First-principles data

rev-vdW-DF2 run on reaction cyclo[C(CH3)(NCH3)N(CH3)SiH2]* → SiH2N(C(CH3)(NCH3))(CH3)* on Ni/Si-terminated NiSi(010) (axes b < a < c) (remark: the barrier may be far too high, as the path may not begin at the reactant's lowest pose; the path may not begin at the reactant's pose) finished: C-Si distance in the transition state (breaking bond) = 2.14 Å, magnitude of the transition state's imaginary frequency (rigid slab) = 327 cm-1, net Bader charge on the adsorbate in the transition state = -0.88 e, zero-point correction to the forward barrier = -0.02 eV
r²SCAN+rVV10 run on bare monoclinic WO3(001), etch step CCl4(g) → CCl3 (near the surface, with no covalent bond to it) + Cl (on 1 W), where the CCl3 is held as a cation (CCl4 breaking its C-Cl bond), 1.08 nm² cell (remark: the saddle may be that of another motion) finished: Cl-C distance at the transition state (a bond that the reaction breaks) = 3.31 Å, lower bound on the transition state's imaginary frequency = 71 cm-1
r²SCAN ΔSCF on r²SCAN+rVV10 geometries run on clean anatase TiO₂(101), Cl atom (bonded to Hf, and to Ti of the surface; one of 3 alike) of intact adsorbed HfCl4, adsorbed at an areal density of 0.86/nm² (remark: not checked against measurements) finished: core-level Cl 2p3/2 binding-energy shift (relative to Cl bonded to Hf in gaseous HfCl4) = -2.29 eV, initial-state part of the Cl 2p3/2 shift (relative to Cl bonded to Hf in gaseous HfCl4) = -0.73 eV, final-state (screening) part of the Cl 2p3/2 shift (relative to Cl bonded to Hf in gaseous HfCl4) = -1.56 eV
r²SCAN ΔSCF run on amorphous HfO2 between TaN(001) electrodes with 4.8 more O per nm², O atom (bonded to 1 Al at 1.78 Å and 2 Hf at 2.03 to 2.15 Å; bonded to the added Al; 1.7 Å into the amorphous HfO2 from the electrode's outer plane) at Al on Ta's site (in the electrode's outer plane) in a stack (remark: atoms' shifts narrowly missed their lab check; one small model of the interface; the stack has a lower, rebuilt form; the oxide's binding energies are probably too high) finished: core-level O 1s binding energy (from the Fermi level, calibrated to one measured line) = 531.07 eV
PBEsol ΔSCF on r²SCAN+rVV10 geometries run on adsorbate-free Co(0001), surface Co atom (bonded to H and 9 Co, and to Si of the adsorbate; 0.1 Å above the adsorbate-free surface's top heavy atom; one of 3 alike) beside the adsorbed product of the step SiH3* → SiH2* + H* (earlier: SiH4 dissociates at its bond to H), adsorbed at an areal density of 1.19/nm² (remark: its lab check passed, but had no case like this; its calibration, in a metal, may not carry over; the product may have lower forms; about the mean of a spin-split line) finished: core-level Co 2p3/2 binding energy (from the Fermi level, calibrated to one measured line) = 778.27 eV
DD-r²SCAN run on diamond cubic Si in Fd3̄m, complex formed by a substitutional Se dopant and an interstitial Cl atom, ground-state structure at each charge state q finished: transition level above valence band (+1/0) = 1.00 eV, pressure coefficient of the transition level's height above the valence band (+1/0) = -11 meV/GPa, pressure coefficient of the transition level's depth below the conduction band (+1/0) = -6 meV/GPa
rev-vdW-DF2 run on β-Si₃N₄(0001) with NH₂ and NH coverages of 6.0 and 6.0 nm⁻², band of the C-O stretch of CO bonded to Ru (the higher in wavenumber of 2 such; one mode per cell) at the reacting site after the step Ru(dmbd)(CO)3 → Ru(dmbd)(CO)2* + CO (dmbd = 2,3-dimethylbutadiene), 1.5 nm² per periodic cell (remark: not checked against measurements; the product may have lower forms) finished: infrared intensity (per cell, field normal to the surface) = 0.9 km/mol
G0W0@ωB97X-D3(BJ)//ωB97X-D3(BJ) run on gaseous SiF(OMe)3, name: fluorotrimethoxysilane finished: binding energy of occupied level 1 (counted from the highest, with levels of like energy grouped) = 11.4 eV, binding energy of occupied level 2 (counted from the highest, with levels of like energy grouped) = 11.8 eV, binding energy of occupied level 3 (counted from the highest, with levels of like energy grouped) = 12.2 eV, binding energy of occupied level 4 (counted from the highest, with levels of like energy grouped) = 15.2 eV, binding energy of occupied level 5 (counted from the highest, with levels of like energy grouped) = 15.4 eV, binding energy of occupied level 6 (counted from the highest, with levels of like energy grouped) = 15.7 eV
r²SCAN+rVV10 run on hydroxylated monoclinic HfO2(-111), with 2.3 terminal OH and 2.3 bridging OH per nm², band of the Si-O stretch of O bonded to Hf and Si (one mode per cell) at the reacting site after the step O-H* + SiH3(NSi2H6) → O-SiH3* + disilazane, 1.3 nm² cell (remark: not checked against measurements; the product may have lower forms) finished: infrared intensity (per cell, field normal to the surface) = 4.2 km/mol
DFT (r2SCAN) run on interstitial C at the coincidence interface of Al-terminated θ-CuAl2(001) with TiN(001), one solute atom per 0.72 nm², matched at 1:4 surface cells, rotated by 0°, TiN strained by 0.3% and 0.3% (remark: not checked against measurements; an idealized interface, with no sites tried inside the TiN) finished: segregation energy from an interstitial site in bulk CuAl2 (negative if bound) (most stable site) = -0.12 eV
hybrid DFT (HSE06) run on A-La₂O₃, complex formed by N on the O site and N on the O site, charge -1, spin 1/2, on the O site with 6 La at a mean 2.73 Å and the O site with 4 La at a mean 2.39 Å, about Cs symmetry, nucleus: N with 4 La at 2.34 to 2.39 Å, part of the defect, 3.12 Å from the atom with the most spin (remark: this charge is never the stable one) finished: net p spin on the atom (in its PAW sphere) = 0.040 electrons
hybrid DFT (HSE06) run on (V_N + F) near the interface of Al₀.₂₅Ga₀.₇₅N(0001) with overlying Al₂O₃, depth 1.5 Å in the Al₀.₂₅Ga₀.₇₅N, Ga-polar (0001) face against Al₂O₃, interface 1 (remark: one site in one model; the defect moves or rebonds away from this site; a lower state of another sort isn't counted; not checked against measurements) finished: binding energy (positive if bound) relative to a free F atom (Fermi level at the VBM of Al0.25Ga0.75N) = 2.87 eV
HSE06-D3(BJ)//r²SCAN+rVV10 run on bare 4H-SiC (112̄0) slab, etch step ClF3(g) → ClF (near the surface, with no covalent bond to it) + 2 F (each on 1 Si) (ClF3 breaking its Cl-F bond), 1.07 nm² slab cell (remark: not checked against measurements; its electronic state is in doubt) finished: reaction energy (from the separated reactants to the product) = -7.45 eV
RPBE on rescaled r²SCAN geometries run on CuAl₂ in I4/mcm, isolated 0.75 nm thick (101) slab, conduction along [010] at 300 K, slab of 12 atomic layers cleaved to leave Al 0.34 Å above the underlying Cu plane on each face, ordered array of 4.3 N adatoms per nm² on the upper face (remark: not checked against measurements; partly reconstructed from the ideal cut) finished: ballistic conductance per width (Fermi level shifted by -0.2 eV) = 4.77 G₀/nm, ballistic conductance per width (Fermi level shifted by -0.1 eV) = 4.39 G₀/nm, ballistic conductance per width (Fermi level shifted by +0.1 eV) = 4.48 G₀/nm, ballistic conductance per width (Fermi level shifted by +0.2 eV) = 4.61 G₀/nm
RPBE//r²SCAN+rVV10 run on F-Ge(111) surface with each top Ge atom singly terminated, etch step (*Ge)2GeF2 + H2O(g) → (*Ge)GeF2(OH) + *GeH (H2O breaking the Ge-Ge back bond; once the site has reacted with 1 F2), A_cell = 1.25 nm² (remark: not checked against measurements; an adsorbed atom starts beneath the surface) finished: adsorption energy before reaction (negative if bound) = -0.08 eV, reaction energy (from the separated reactants to the product) = 0.66 eV, reaction energy (from the separated reactants to the product, at the best site found) = 0.55 eV
G0W0@ωB97X-D3(BJ)//ωB97X-D3(BJ) run on gaseous Mo(NMe2)4, name: tetrakis(dimethylamido)molybdenum (remark: not checked against measurements) finished: binding energy of occupied level 7 (counted from the highest, with levels of like energy grouped) = 12.7 eV, binding energy of occupied level 8 (counted from the highest, with levels of like energy grouped) = 13.5 eV, binding energy of occupied level 9 (counted from the highest, with levels of like energy grouped) = 14.6 eV, binding energy of occupied level 10 (counted from the highest, with levels of like energy grouped) = 14.9 eV, binding energy of occupied level 11 (counted from the highest, with levels of like energy grouped) = 15.0 eV, binding energy of occupied level 12 (counted from the highest, with levels of like energy grouped) = 15.2 eV
harmonic transition-state theory on optB88-vdW//rev-vdW-DF2 run on reaction NiH(tmeda)Cl* + H* → Ni(tmeda)Cl* + H2* on Al-terminated NiAl(100), tmeda: tetramethylethylenediamine (remark: the same calculation in rev-vdW-DF2 missed its lab check on barriers; the saddle has no imaginary mode on a rigid slab) finished: log10 of the forward rate constant in s⁻¹ (200 °C, per site at unit coverages) = -4.3, log10 of the forward rate constant in s⁻¹ (300 °C, per site at unit coverages) = -1.2, log10 of the forward rate constant in s⁻¹ (400 °C, per site at unit coverages) = 1.0, log10 of the backward rate constant in s⁻¹ (300 °C, per site at unit coverages) = 4.9
ωB97M-V/SMD//B3LYP-D4 run on the aqueous cleavage of the Si-Si bond of SiF3-SiH2OH (a cluster model of silicon) by OH⁻, 3 further explicit waters, etchant at 1 mol/L, associative path (remark: this method missed its lab check) finished: Gibbs energy of the reactant complex relative to the separated reactants (25 °C) = -26.6 kJ/mol, Gibbs energy of the first transition state relative to the separated reactants (Si-O forms and H transfer, 25 °C) = -11.2 kJ/mol, Gibbs energy of the first intermediate relative to the separated reactants (adduct, 25 °C) = -80.4 kJ/mol, Gibbs energy of the second transition state relative to the separated reactants (Si-O forms, Si-Si breaks and H transfer, 25 °C) = 14.3 kJ/mol, Gibbs energy of the second intermediate relative to the separated reactants (with the bond broken and a new group on the center, 25 °C) = -27.4 kJ/mol, Gibbs energy of the third transition state relative to the separated reactants (3 H transfers, 25 °C) = -5.6 kJ/mol
rev-vdW-DF2//r²SCAN+rVV10 run on adsorbate-free GaN(112̄0), reaction Si2H6(g) → SiH3* + SiH3* (dissociative adsorption; SiH3 goes to the N atom and SiH3 to the Ga atom) at two bonded surface atoms (bare Ga and bare N), A_cell = 1.14 nm² (remark: not checked against measurements) finished: reaction energy (from the separated reactants to the product) = -2.12 eV
PBEsol on HSE06 geometries run on InGaZnO₄ in P2/m, complex formed by Al on the Zn site and Li on the Zn site, Ga and Zn ordered in rows, charge +1, spin 1/2, about C1 symmetry, nucleus: Zn with 4 O at 1.96 to 2.04 Å, 2.04 Å from the atom with the most spin finished: quadrupole coupling eQVzz/h of ⁶⁷Zn = 9.58 MHz, net spin on the atom (in its Voronoi cell) = 0.011 electrons
transition-state theory on rev-vdW-DF2//r²SCAN+rVV10 run on clean Si(001)-2×1, reaction Ge2H6(g) → Ge2H5* + H* (dissociative adsorption) at neighbouring atoms of two dimers in one row (bare Ge and bare Ge), 2.36 nm² cell (remark: r2SCAN+rVV10 missed its lab check on barriers) finished: log10 of the rate constant of crossing the barrier in s⁻¹ (from the adsorbed state, 400 °C) = 8.5, log10 of the rate constant of crossing the barrier in s⁻¹ (from the adsorbed state, 600 °C) = 9.1
RPBE//rev-vdW-DF2 run on the reaction CCCHO* → CCCO* + H* on Rh(100) finished: activation barrier from the adsorbed reactant = 0.71 eV
ωB97M-V//PBE0-D3(BJ) run on gas-phase reaction Cr(CO)5(PH3) → Cr(CO)4(PH3) + CO (remark: this method missed its lab check) finished: Gibbs energy of reaction at 700 K and 1 bar = 47 kJ/mol
r²SCAN with HSE06 band edges run on zinc-blende ZnS in F-43m, Sb on Zn's site, with the pure elements as reservoirs (remark: not checked against measurements) finished: formation energy with Fermi level in mid gap = 3.45 eV, most stable charge with Fermi level in mid gap = 1 e